Calculated properties

Compound  Space group  Case  Theory  Remark  Result
GeScInSe4  I-4m2  -  GGA-PBE  -  density of states N(E) averaged over approximately EF ± 0.2 eV 0.238 states/eV per atom
CSi4  C2/m  -  GGA-PBEsol  -  density of states N(E) averaged over approximately EF ± 0.2 eV 0.103 states/eV per atom; Hill-averaged shear modulus GH 71.27 GPa; E_VRH 177.7 GPa; VRH Poisson's ratio 0.246; Vickers hardness predicted by an empirical model 10.76 GPa; polycrystalline longitudinal sound velocity 8.954 km s⁻¹
TiPtSiGe  Pmn21  +2% uniaxial strain along [100]  r²SCAN  doubtful: the average over energy may be far from the value at the Fermi level itself, and can even change the other way  density of states N(E) averaged over approximately EF ± 0.2 eV 0.348 states/eV per atom
alpha-Sn  Fd-3m, #227  -1.5% uniaxial strain along [111]  r²SCAN  -  density of states N(E) averaged over approximately EF ± 0.2 eV 0.026 states/eV per atom
SrHg2Si2  Imm2  +2.4% biaxial strain in the (001) plane  GGA-PBE  -  density of states N(E) averaged over approximately EF ± 0.2 eV 0.342 states/eV per atom; total energy per atom referenced to zero strain 6.840 meV/atom; average in-plane stress (tensile positive) 1.799 GPa
Sc2AlP3  P-6m2, #187  at 5 GPa  r²SCAN+rVV10  -  density of states N(E) averaged over approximately EF ± 0.2 eV 0.159 states/eV per atom
TiSi  Cmmm, #65  -  GGA-PBE  -  density of states N(E) averaged over approximately EF ± 0.2 eV 0.571 states/eV per atom
HfTiGe2Si2  C2, #5  +0.8% uniaxial strain along [001]  r²SCAN  -  density of states N(E) averaged over approximately EF ± 0.2 eV 0.324 states/eV per atom; total energy per atom referenced to zero strain 0.900 meV/atom; uniaxial stress (+ tensile, − compressive) 2.357 GPa
LiPdAl2  Fm-3m, #225  at 5 GPa  SCAN  -  density of states N(E) averaged over approximately EF ± 0.2 eV 0.210 states/eV per atom; average Fermi velocity 11.22 10⁵ m/s
Ni4N  Pm-3m  -0.5% biaxial strain in the (110) plane  GGA-PBE  -  density of states N(E) averaged over approximately EF ± 0.2 eV 1.575 states/eV per atom; spin polarization near the Fermi level -60.92 %; max. atomic spin moment ms 0.708 Bohr magnetons; total energy per atom referenced to zero strain 0.359 meV/atom; average in-plane stress (tensile positive) -1.152 GPa
Sn2Al  I4/mmm, #139  -4.5% uniaxial strain along [110], other dimensions held  GGA-PBE  -  density of states N(E) averaged over approximately EF ± 0.2 eV 0.526 states/eV per atom; uniaxial stress (+ tensile, − compressive) -3.021 GPa
FeCoPd  P3m1  +2% uniaxial strain along [0001]  RPBE  -  density of states N(E) averaged over approximately EF ± 0.2 eV 1.211 states/eV per atom; average Fermi velocity 2.417 10⁵ m/s; spin polarization near the Fermi level -74.58 %; max. atomic spin moment ms 2.761 Bohr magnetons